compound; space group; case; method; result; experiment
Bi3AsO7; P-1; -; GGA-PBE; "lattice parameter a 6.448 Å; unit cell dimension b 7.143 Å; cell length c 7.570 Å; ρ 8.324 g/cm³; avg. NN distance r_NN 2.008 Å; distance from arsenic to the closest atom in its first coordination shell 1.838 Å"; -
HfTiSi2; Pmn2_1; -; GGA-PBE; "lattice parameter a 3.721 Å; unit cell dimension b 6.726 Å; cell length c 5.150 Å; ρ 7.280 g/cm³; avg. NN distance r_NN 2.538 Å"; -
HfZrTi2Si8; Amm2; -; r²SCAN; "lattice parameter a 7.217 Å; unit cell dimension b 3.599 Å; cell length c 14.17 Å; ρ 5.326 g/cm³; avg. NN distance r_NN 2.525 Å; distance from titanium to the closest atom in its first coordination shell 2.607 Å"; -
CrVS4; P-6m2; -; PBE+D3(BJ); "lattice parameter a 3.074 Å; cell length c 11.69 Å; ρ 4.013 g/cm³; avg. NN distance r_NN 2.310 Å; distance from vanadium to the closest atom in its first coordination shell 2.328 Å; maximum distance from V to its first-shell neighbors 2.328 Å"; -
NbW3S8; P-6m2; at 0.5 GPa; PBE+D3(BJ); "lattice parameter a 3.183 Å; cell length c 23.93 Å; ρ 7.123 g/cm³; avg. NN distance r_NN 2.419 Å; distance from tungsten to the closest atom in its first coordination shell 2.412 Å; maximum distance from W to its first-shell neighbors 2.412 Å"; -
ScHf2TaO8; I-4; +2% biaxial strain in the (001) plane; GGA-PBEsol; "lattice parameter a 5.109 Å; cell length c 10.18 Å; ρ 8.889 g/cm³; avg. NN distance r_NN 2.015 Å; distance from scandium to the closest atom in its first coordination shell 2.112 Å; maximum distance from Sc to its first-shell neighbors 2.112 Å"; -
CsCl-type cesium iodide; Pm-3m; -; r²SCAN; "lattice parameter a 4.614 Å; ρ 4.393 g/cm³; avg. NN distance r_NN 3.996 Å; distance from cesium to the closest atom in its first coordination shell 3.996 Å; maximum distance from Cs to its first-shell neighbors 3.996 Å"; a = 4.56 Å (CsCl type (B2), 298 K), density = 4.51 g/cm³ (cubic, 298 K)
PrLaMn4Si4; P4/mmm; -; GGA-PBE; "lattice parameter a 3.996 Å; cell length c 10.59 Å"; -